Calculated properties

low-density a-InGaZnO4 (ρ = 5.53 g/cm³), O atom (neighbours In at 2.08 Å (which has 4 O), In at 2.18 Å (5 O), In at 2.28 Å (6 O), In at 2.33 Å (5 O); 2.65 Å from the defect) at an O vacancy (charge +2; the missing O was bonded to 3 In and 1 Ga; nearest metals In at 1.7 Å, Ga at 2.5 Å, In at 2.5 Å, In at 2.6 Å and Zn at 3.0 Å), broadening width 1 eV, energies corrected to reproduce the experimental peak in ZnO; r2SCAN with a full core hole (remark: such values missed their lab check; a learned potential made the glass; includes a lasting rearrangement of the glass); E_onset (O K-edge, σ = 0.25 Mb): 531.45 eV; centroid energy of the O K-edge absorption spectrum between 528 and 548 eV: 538.05 eV; O K-edge NEXAFS peak position (1st of 4): 532.8 eV; absorption peak position E_peak at the O K edge (peak 2 of 4): 535.4 eV; energy of the 3rd of 4 absorption maxima at the oxygen K edge: 537.2 eV; 4th peak energy in O K-XANES (of 4 peaks): 547.1 eV